We ran r2SCAN+rVV10 on an orthorhombic YCuS2(001)/rhombohedral InSe(0001) junction and found that its work of separation is 0.28 J/m², its shortest interfacial contact distance is 2.45 angstrom and its interface dipole barrier is 0.34 eV.
We ran r2SCAN+rVV10 on an orthorhombic LaYO3(110)/hexagonal ZnO(11-20) junction and found that its work of separation is 1.68 J/m², its shortest interfacial contact distance is 1.91 angstrom and its interface dipole barrier is -1.88 eV.
When Sn(100) bonded to Ta2Si(112) is calculated with r2SCAN+rVV10, the work of separation is 2.37 J/m², the min(W_sep, 2γ_metal) is 1.19 J/m², the contact angle is 0 ° and the interface spacing is 1.75 angstrom.
When Tl(0001) bonded to Mo-ended MoC(0001) is calculated with r2SCAN+rVV10, the work of separation is 2.11 J/m², the min(W_sep, 2γ_metal) is 0.94 J/m², the contact angle is 0 ° and the interface spacing is 2.51 angstrom.
We ran r2SCAN+rVV10 on a rhombohedral CaPtF6(12-32)/orthorhombic PtO2(010) junction and found that its work of separation is 0.55 J/m², its shortest interfacial contact distance is 2.04 angstrom and its interface dipole barrier is -0.96 eV.
We ran r2SCAN+rVV10 on a hexagonal Pm(0001)/hexagonal InGaO3(0001) junction (remark: this method failed a lab check: work of separation) and found that its work of separation is 3.92 J/m².
When a cubic FeNi3(111)/cubic Ag(111) junction is calculated with r2SCAN+rVV10, the work of separation is 2.80 J/m², the shortest interfacial contact distance is 2.50 angstrom and the work function difference (FeNi3 minus Ag) is 0.60 eV.
When Im-3m Ta(100) on Pnnm RuSb2(101) is calculated with r2SCAN+rVV10 (remark: this method failed a lab check: work of separation), the work of separation is 3.60 J/m².